compound, space group, system, method, mean outward shift of the defect site's first shell of neighbours [Å], largest shift of a host atom [Å]
Al8As7Sb, C2, "neutral Al vacancy (site 2 of 4), 32-atom cell", PBEsol, -0.354, 0.832
monoclinic ordered Ge1.5Si1.5N4, No. 5, "neutral antisite germanium on the silicon sublattice (Ge(Si)) (site 2 of 2), 28-atom cell", PBEsol, 0.090, 0.093
ZnAl3C3, R3m, "neutral C vacancy (next to 3 Al and 3 Zn), 28-atom cell", PBEsol, 0.231, 0.241
orthorhombic TiNb2MoSi8, No. 21, "neutral silicon vacancy defect (Vac(Si)) (next to 1 Mo, 3 Nb, 9 Si and 1 Ti), 24-atom cell", r2SCAN, -0.035, 0.164
InGaAl2Se6, R3, "neutral Se vacancy (site 1 of 2), 30-atom cell", PBEsol, -0.060, 1.148
trigonal MoSSe, No. 156, "neutral sulfur vacancy defect (Vac(S)) (site 2 of 4), 36-atom cell", PBE+D3(BJ), 0.007, 0.091
rhombohedral Zr3NbC4, No. 166, "neutral carbon vacancy defect (Vac(C)) (next to 3 Nb and 3 Zr), 32-atom cell", PBE, 0.081, 0.107
orthorhombic NbTi3Si4, No. 47, "neutral titanium vacancy defect (Vac(Ti)) (next to 8 Si and 4 Ti), 32-atom cell", r2SCAN, -0.042, 0.106